Calculated properties

PBEsol on HSE06 geometries run on SiO2/Si0.25Ge0.75(001) with the substrate at its relaxed lattice constant, Ge dangling bond (backed by two Si and one Ge) (charge 0; spin moment 1 μB; 1.4 Å into the Si0.25Ge0.75 from the interface; nearest its centre are Ge at 0.0 Å, Si at 2.4 Å and Si at 2.4 Å) in a stack (remark: atoms' shifts narrowly missed their lab check; one small model of the interface; the alloy is an ordered stand-in) finished: mean defect-induced chemical shift of the germanium 2p binding energy (initial state, 2 atoms at 3.5 Å from the defect centre) = 0.03 eV, defect-induced initial-state O 1s core-level shift for one atom 3.5 Å from the defect center = -0.01 eV, defect-induced initial-state Si 2p core-level shift for one atom 3.7 Å from the defect center = -0.01 eV, defect-induced initial-state O 1s core-level shift for one atom 3.7 Å from the defect center = -0.01 eV, mean defect-induced chemical shift of the silicon 2p binding energy (initial state, 2 atoms at 3.9 Å from the defect centre) = 0.01 eV, mean defect-induced chemical shift of the germanium 2p binding energy (initial state, 2 atoms at 4.0 Å from the defect centre) = 0.01 eV